| Formula | Space group | Method | Result |
|---|---|---|---|
| Cs2SiAs2 | Ibam | r²SCAN+rVV10 | Vzz at the As nucleus -16.3 ×10²¹ V/m²; EFG asymmetry parameter η at the As site 0.97; absolute value of the nuclear quadrupole coupling constant of arsenic 123 MHz; highest As NQR frequency 70.2 MHz |
| Ba2Ga2SiO7 | P21 | r2SCAN | hole effective mass along the b axis 2.9 m_0 |
| Sc2Zr4Al3N3 | C2/c | r2SCAN | minimum Sc–N interatomic distance 2.23 Å; minimum Zr–N interatomic distance 2.24 Å; minimum Zr–Al interatomic distance 2.99 Å |
| BiAuSe2 | R-3m | r²SCAN+rVV10 | valence-band separation Ev1 − Ev2 0.71 eV |
| V4SiSb2 | I4/mcm | r2SCAN | K0 89 GPa |
| C5H11CuNO7S | P21 | r²SCAN+rVV10 shifted to the HSE06 gap | static index of refraction (electronic only) 1.66; optical permittivity ε_opt 2.74; refractive index at 589 nm 1.68; long-wavelength Δn 0.050; optical birefringence at 589 nm 0.056; Abbe coefficient 40 |
| CaAu6Bi2 | P3m1 | r2SCAN | density of electronic states at εF 0.29 per eV per atom |
| Nd3NiGaSe7 | P63 | r2SCAN | modulus of rigidity (G) 26.2 GPa; Young's modulus of elasticity 67.4 GPa; negative ratio of transverse to axial strain 0.29; density ρ 6.21 g/cc; B 52.4 GPa; universal elastic anisotropy index 0.17 |
| Ho2Fe3Si5 | P4/mnc | r2SCAN | average partial charge on holmium by Bader partitioning 1.52 e; average partial charge on iron by Bader partitioning -0.41 e; average partial charge on silicon by Bader partitioning -0.36 e |
| Cs3Sn2Br4Cl3 | Immm | r²SCAN+rVV10 | E_above_hull 16 meV atom⁻¹; E_coh per atom 3.21 eV atom⁻¹; density ρ 3.85 g/cc; formation energy per atom including spin-orbit coupling -1.605 eV atom⁻¹ |
| VPd6Au3 | P21/m | r2SCAN | minimum V–Pd interatomic distance 2.61 Å; shortest Pd–Pd distance 2.67 Å; minimum Pd–Au interatomic distance 2.77 Å |
| ZnSnGe2O6 | C2/c | HSE06 | calculated Eg 3.33 eV |
| Y2Pt9In | P4/mmm | r2SCAN | volume-specific absorption cross-section σ_abs/V of a small sphere in H₂O (400–700 nm) 10 μm²/μm³; volume-specific absorption cross-section σ_abs/V of a small sphere in H₂O (700–1350 nm) 5.2 μm²/μm³ |
| Ac2RhCl | R-3m | r²SCAN+rVV10 | real part ε1 of the complex permittivity for 633 nm light 3.1; imaginary dielectric function ε2(633 nm) 7.6 |
| HfZr3Si4 | Pm | r2SCAN | interband contribution to ε2 at 3 eV 15; interband contribution to ε2 at 5 eV 11 |
| AgZrO(PO4) | C2/c | r2SCAN | bulk-to-shear modulus ratio 2.91; vl 5.35 km/s; transverse sound velocity 2.59 km/s; Debye velocity 2.92 km/s; characteristic Debye temperature Θ 366 K; theoretical minimum κL 1.0 W/(m K) |
| Au7Bi2 | R-3m | r2SCAN | interband contribution to ε2 at 3 eV 13; interband contribution to ε2 at 5 eV 6.0 |
| MnAu | P4/mmm | r2SCAN | unscreened Drude plasma energy 5.89 eV; lowest bare plasma energy over all polarisations 5.77 eV; plasmonic quality factor −ε1/ε2 at 633 nm 0.10; total solar absorptance of an opaque surface 39 %; fraction of daylight transmitted by a 10-nm-thick film 35 %; width of the hyperbolic region 0.00 eV |
| SbP5O15 | P21/m | r²SCAN+rVV10 | O 2p orbital occupancy per atom 4.8; occupied O 2p band center relative to the valence band maximum -4.36 eV |
| Tl6SBr4 | P4/mnc | r²SCAN with spin–orbit coupling | VB spin splitting 0.00 meV; linear-in-k valence-band spin-splitting parameter 0.00 eV Å; magnitude of the conduction-band spin splitting 0.00 meV; conduction-band spin-splitting constant α 0.00 eV Å |
| CuMnTaO6 | P42nm | r²SCAN+U | formation energy per atom -1.95 eV atom⁻¹ |
| Y4ScIn2 | R-3m | r2SCAN | real part ε1 of the complex permittivity for 633 nm light 0.83; imaginary dielectric function ε2(633 nm) 17 |
| Ca3AgIn3Sn2 | P-62m | r2SCAN | density of electronic states at εF 0.21 per eV per atom |
| Ta3Mn | Immm | r2SCAN | interband contribution to ε2 at 0.5 eV 29; interband contribution to ε2 at 0.75 eV 32; interband contribution to ε2 at 1 eV 35; interband contribution to ε2 at 1.25 eV 40; interband contribution to ε2 at 1.5 eV 38; interband contribution to ε2 at 2 eV 30 |